First-principles data

* Hf$_6$O (No. 148), neutral O monovacancy, supercell size: 28 atoms: HSE12s near-Fermi-level density of states (DOS, window half-width ≈ 0.4 eV) 0.434 states/eV per atom
* S$_3$Se$_3$Sn$_2$Ta (No. 156), substitutional Te impurity at the Se site (site 1 of 3), site fraction 1/12: mTASK near-Fermi-level density of states (DOS, window half-width ≈ 0.4 eV) 0.216 states/eV per atom